First-principles data

According to DD-PBE0 on HSE06 geometries, N on O's site next to interstitial F in alpha-quartz SiO2 (P3221) (charge -1, spin 1/2, about C1 symmetry, nucleus: F with 1 Si at 1.72 Å, part of the defect, 2.22 Å from the atom with the most spin) has a ¹⁹F isotropic hyperfine interaction A$_{iso}$ of 241 MHz, a ¹⁹F axial hyperfine parameter (A∥ − a$_{iso}$)/2 of 139 MHz and a net spin within the atom's Voronoi cell of 0.067 electrons.